Simulation summary

CsHF [C2/m, no. 12], uniaxial strain ε = +1.5% along [100] / vdW-DF3-opt1 / volume per atom 21.8 A^3/atom
NiIr₂La₂ [Immm, no. 71] / HSE06 (remark: doubtful: it includes the strain energy of another functional's geometry) / ΔHf -0.62 eV atom⁻¹